## bcc Ta
PBEsol results
K<sub>0</sub>: 207 GPa
measured: bulk modulus 200 GPa (300 K)

## YScN<sub>2</sub> [#123]
PBEsol results
K<sub>0</sub>: 186 GPa

## CaPd2As2 [I4/mmm]
PBEsol results
K<sub>0</sub>: 101 GPa

## HfCu<sub>2</sub>Al [#225], on the lattice of TiCu2Al
PET-OMAD-S (machine-learned potential) results
K<sub>0</sub>: 196 GPa

## Ta<sub>2</sub>TiC<sub>3</sub> [#71]
PET-OMAD-S (machine-learned potential) results
K<sub>0</sub>: 280 GPa

## LaVBN [#129]
PET-OMat-S (machine-learned potential) results
K<sub>0</sub>: 134 GPa

## TaSiC<sub>2</sub> [#115]
PET-OMAD-S (machine-learned potential) results
K<sub>0</sub>: 208 GPa

## RuCu<sub>2</sub>Al [#164]
PET-MAD-S 1.6 (machine-learned potential) results
K<sub>0</sub>: 156 GPa